Simulation summary

Task: estimate the PBE0-D3(BJ) result for the gas-phase reaction SeH(NEt2) → SeH + NEt2.
Answer: Se-N distance to the leaving ligand in the reactant 1.846 Å, total Wiberg-Mayer bond order to the leaving ligand 0.96, relaxed force constant of the bond that breaks 277 N/m, Bader charge on the leaving ligand in the reactant -0.31 e and electronic dissociation energy to unrelaxed fragments 224 kJ/mol